Simulation summary

trigonal Hf2Ta3MoC6 in P-3m1
functional: SevenNet-l3i5 (machine-learned potential)
E_form: -0.7 eV atom⁻¹